Q: What does HSE06 + one-dimensional multiphonon theory give for Zr-site Pd in m-ZrO2 (total magnetization (μB): 0 for q = 0, 1 for q = -1) (remark: from an extrapolated curve; such values missed their lab check badly, and real capture can be far faster)?
A: The direct non-radiative multiphonon capture cross-section for electrons at room temperature, defect initially in charge state 0 is 6.7e-21 cm², the direct non-radiative multiphonon capture cross-section for electrons at 150 K, defect initially in charge state 0 is 1.9e-21 cm², the direct non-radiative multiphonon capture cross-section for electrons at 450 K, defect initially in charge state 0 is 3.7e-20 cm², the Cn (300 K, direct multiphonon capture, defect charge q = 0 before capture) is 4.5e-14 cm³/s and the apparent activation energy for thermally activated electron capture, from σn(T) near 300 K, capture at charge 0 is 0.09 eV.

Q: What does HSE06 + one-dimensional multiphonon theory give for a pair made of Al-site C and an O vacancy in alpha-Al2O3 in R-3c (spin magnetic moments of 0 and 1 μB in charge states +1 and 0, respectively, metastable in charge state +1) (remark: it has rearranged away from the named sites; one charge is never the lowest (negative U); such values missed their lab check badly, and real capture can be far faster)?
A: The direct multiphonon hole capture cross-section at room temperature, charge state 0 is 4.8e-21 cm², the direct multiphonon hole capture cross-section at 150 K, charge state 0 is 2.9e-21 cm², the direct multiphonon hole capture cross-section at 450 K, charge state 0 is 1.6e-20 cm², the hole capture coefficient Cp at room temperature by direct multiphonon capture, initial charge state 0 is 3.8e-14 cm³/s and the activation energy of the hole capture cross section near 300 K for charge state 0 is 0.05 eV.

Task: estimate the HSE06 + one-dimensional multiphonon theory result for B on Al's site next to a vacancy of N in wurtzite AlN in P63mc (net spin 1 μB at charge 0 and 0 μB at charge -1) (remark: a lower electronic state was found; one vibration describes it poorly; depends on where the coupling is taken; such values missed their lab check badly, and real capture can be far faster).
Answer: direct non-radiative multiphonon capture cross-section for electrons at room temperature, defect initially in charge state 0 2.9e-15 cm², direct non-radiative multiphonon capture cross-section for electrons at 150 K, defect initially in charge state 0 5.2e-17 cm², direct non-radiative multiphonon capture cross-section for electrons at 450 K, defect initially in charge state 0 1.1e-14 cm², Cn (300 K, direct multiphonon capture, defect charge q = 0 before capture) 6.2e-08 cm³/s and apparent activation energy for thermally activated electron capture, from σn(T) near 300 K, capture at charge 0 0.11 eV

Q: What does HISS + one-dimensional multiphonon theory with HSE06 coupling give for Y-site Ti in cubic Y2O3 (at the Y site with 6 O neighbors (average distance 2.28 Å), spin moment 1 μB in the +2 charge state and 0 μB in the +1 charge state, with the +1 charge state in a metastable structure) (remark: the host also self-traps holes; such values missed their lab check badly, and real capture can be far faster)?
A: The direct multiphonon hole capture cross-section at room temperature, charge state +1 is 2.5e-20 cm².